First-principles data

crystal & space group & case & method & result & lab value \\
\hline
AgAuIn$_2$O$_4$ & P$\bar{6}$m2 & - & GGA-PBEsol & B$_0$ 129 GPa & - \\
α-MnO$_4$S & - & N incorporated on the O sublattice (NO) (3-fold site), doped with 12.5% nitrogen & r²SCAN+rVV10 & net spin magnetic moment per cell 9 μB; highest spin moment of any atom 4.213 μB & - \\
wurtzite MgO & P6$_3$mc & (11$\bar{2}$0) facet, 13.2-Å-thick slab & HSE & calculated band gap 4.69 eV & bulk MgO (phase not stated): band gap = 7.8 eV (bulk value, approximate) \\
BTi & Pnma & (001) facet, 9.0-Å-thick slab & PET-OMat-S (machine-learned potential) & E$_{surf}$ 2.95 J/m² & - \\